r²SCAN gives CsGaTe2 (space group Ama2) (+2.25% shear strain between [100] and [001]) a harmonic average of the effective mass of holes over crystal directions of 0.921 m_e, a strain energy per atom of 0.004 meV/atom and a σ_shear of 0.007 GPa. PET-MAD-S 1.6 (machine-learned potential) predicts that Mo2TaN3 (space group No. 155) (remark: without LO-TO splitting) has an ω_max(Γ) of 479 cm^-1.